Computed values

- O vacancy near the SiO₂/Al₀.₂₅Ga₀.₇₅N interface, polar faces of Al₀.₂₅Ga₀.₇₅N, 1.4 Å into the amorphous SiO2 from interface 2, the N face, (000-1), of Al0.25Ga0.75N against SiO2, at a site bonded to 2 Si: r²SCAN (remark: one site in one model; not converged with the cell's size; the same calculation in HSE06 missed its lab check) transition level above valence band of Al0.25Ga0.75N (+2/0) 1.40 eV
- alpha-Al2O3 (R-3c), Si on Al's site, net spin 0 μB at charge +1 and 1 μB at charge 0: HISS (remark: one charge is never the lowest (negative U); such values missed their lab check) vertical photoionization energy (electron release from charge 0) 4.23 eV, vertical emission energy if radiative (hole capture at charge 0) 5.21 eV
- aminated m-HfO₂(001) carrying 3.8 μ2-NH₂ and 3.8 μ2-OH per nm², band of the bend of OH bonded to two Hf (the lower in wavenumber of 2 such; 3 modes per cell) at the reacting site before the step N-H* + MoO2Cl2 → N-MoO2Cl* + HCl, 1.1 nm² cell: r2SCAN+rVV10 (remark: such values missed their lab check in r2SCAN+rVV10) harmonic wavenumber (intensity-weighted mean) 844 cm-1, harmonic wavenumber with D in place of H 614 cm-1
- vapor-phase reaction between the acetylacetonato complex Cu(acac) and CH₄ yielding CuH(acac)(CH₃), acac: acetylacetonate: ωB97X-D3(BJ) (remark: a species has a lower, rearranged form; a species is a high-lying triplet, not what would really form) Hirshfeld charge on the Cu in the product 0.50 e